When Ni2Se3 [R-3m] is calculated with r²SCAN+rVV10, the mean density of states in a window of roughly ±0.2 eV centred on EF is 0.601 states/eV per atom.